First-principles data

Calculations on Sr2Bi2O2Te3 [C2/m] with DFT (PBEsol) yield an atomic volume of 27.4 Å³/atom.